* interstitially N-doped (111) twin boundary in MnP-type NiSi, solute coverage 2.63 atoms/nm²: PBEsol + Landauer transport (remark: the same calculation in r2SCAN missed its lab check on pure metals' clean boundaries; the functionals differ widely on the added resistance; may not be converged) RA_doped − RA_clean -0.070 fΩ m², ASR (area-specific resistance) 1.40 fΩ m², mean electron reflectance 46.5 %, Landauer conductance per unit area 0.3319 ×10¹⁵ S/m²
* S substituting for Ru at the Σ5 (310)[001] symmetric tilt grain boundary in CsCl-type RuAl, 1.18 solute atoms per nm²: LAK + Landauer transport (remark: the same calculation in r2SCAN missed its lab check on pure metals' clean boundaries; may not be converged) RA_doped − RA_clean -0.25 fΩ m², ASR (area-specific resistance) 2.32 fΩ m², mean electron reflectance 75.1 %, Landauer conductance per unit area 0.3237 ×10¹⁵ S/m²
* Cl at the symmetric Σ9 (221)[1-10] tilt GB in Ir (fcc), Ir-site substitution, solute areal density 2.25 nm⁻²: PBEsol + SOC + Landauer transport (remark: the same calculation in r2SCAN missed its lab check on pure metals' clean boundaries; may not be converged) RA_doped − RA_clean 0.062 fΩ m², ASR (area-specific resistance) 0.734 fΩ m², mean electron reflectance 57.9 %, Landauer conductance per unit area 0.7888 ×10¹⁵ S/m²
* Cl at the Σ11 (332)[1-10] symmetric tilt grain boundary in fcc Cu, substituting for Cu, 0.83 solute atoms per nm²: LAK + Landauer transport (remark: the same calculation in r2SCAN missed its lab check on pure metals' clean boundaries; may not be converged) RA_doped − RA_clean 0.092 fΩ m², ASR (area-specific resistance) 0.279 fΩ m², mean electron reflectance 23.8 %, Landauer conductance per unit area 0.8536 ×10¹⁵ S/m²
* interstitial O at the (131) twin boundary in C54 TiSi2, 1.37 solute atoms per nm², with a the shortest axis and c the longest: LAK + Landauer transport (remark: the same calculation in r2SCAN missed its lab check on pure metals' clean boundaries; may not be converged) RA_doped − RA_clean -0.14 fΩ m², ASR (area-specific resistance) 1.77 fΩ m², mean electron reflectance 52.6 %, Landauer conductance per unit area 0.2977 ×10¹⁵ S/m²
* C solute at the Σ7(0001) twist GB in hcp Ru, at interstitial sites, 2.26 atoms nm⁻² of solute: PBEsol + Landauer transport (remark: the same calculation in r2SCAN missed its lab check on pure metals' clean boundaries; the solute changed the boundary's structure; may not be converged) RA_doped − RA_clean -0.041 fΩ m², ASR (area-specific resistance) 0.584 fΩ m², mean electron reflectance 49.5 %, Landauer conductance per unit area 0.8469 ×10¹⁵ S/m²
* bcc-Mo Σ19 (116)[1-10] symmetric tilt grain boundary containing Cl, at interstitial sites, 1.63 atoms nm⁻² of solute: PBEsol + Landauer transport (remark: the same calculation in r2SCAN missed its lab check on pure metals' clean boundaries; may not be converged) RA_doped − RA_clean 0.067 fΩ m², ASR (area-specific resistance) 0.887 fΩ m², mean electron reflectance 53.0 %, Landauer conductance per unit area 0.5974 ×10¹⁵ S/m²
* O at the Σ9 (221)[1-10] symmetric tilt grain boundary in fcc Rh, interstitial, 2.31 solute atoms per nm²: PBEsol + Landauer transport (remark: the same calculation in r2SCAN missed its lab check on pure metals' clean boundaries; may not be converged) RA_doped − RA_clean 0.046 fΩ m², ASR (area-specific resistance) 0.453 fΩ m², mean electron reflectance 50.4 %, Landauer conductance per unit area 1.113 ×10¹⁵ S/m²